First-principles data

1. Nb8Ni (I4/mmm), (110) surface, 13.5 Å film: r²SCAN E_vac − EF 4.7 eV
2. SnRa2 (Fm-3m), (3 1 1) slab, 10.2 Å thin film: SCAN+rVV10 E_vac − EF 2.4 eV
3. Mn3Ga4 (R-3m), (0001) surface, 19.5 Å film: r²SCAN E_vac − EF 4.6 eV
4. IrYSi3 (I4mm), (1 0 0) slab, 8.3 Å thin film: r²SCAN E_vac − EF 4.3 eV
5. AlAu (P4/nmm), (0 0 1) slab, 10.5 Å thin film: HSE (remark: doubtful) E_vac − EF 4.2 eV
6. V3Se4 (C2/m), (0 1 0) slab, 6.7 Å thin film: GGA-PBEsol (remark: not the ground state; doubtful) E_vac − EF 4.9 eV
7. PdRuO4, slab model of the (010) surface, thickness ≈ 10 Å, indexed as {110} in the underlying tetragonal cell, C substituted for the outermost O: r²SCAN E_vac − EF 5.7 eV
8. ZrFe4Si2 (P42/mnm), (001) surface, 5.5 Å film: HSE E_vac − EF 4.5 eV
9. PdTi2, slab model of the (101) surface, with a thickness of about 12 Å: HSE E_vac − EF 3.2 eV
10. ScAu5 (P-62m), (10-10) surface, 8.6 Å film: r²SCAN E_vac − EF 4.7 eV
11. Al2Cu5 (R-3m), (0001) slab, 14.3 Å thin film: GGA-PBEsol E_vac − EF 5.0 eV
12. NiHfGe (Pnma), (0 1 0) slab, 7.7 Å thin film: r2SCAN+rVV10 E_vac − EF 4.5 eV
13. Pd3Se (Cmcm), (1 1 0) slab, 9.1 Å thin film: BLYP E_vac − EF 4.6 eV
14. VW (P4/nmm), (100) surface, 9.2 Å film: r²SCAN E_vac − EF 4.1 eV
15. Nb3CN2 (P21), (110) surface, 8.8 Å film: r2SCAN+D3(BJ) E_vac − EF 3.7 eV
16. Ga2V3 (P4/mbm), (1 0 0) slab, 9.8 Å thin film: r2SCAN+SOC E_vac − EF 4.4 eV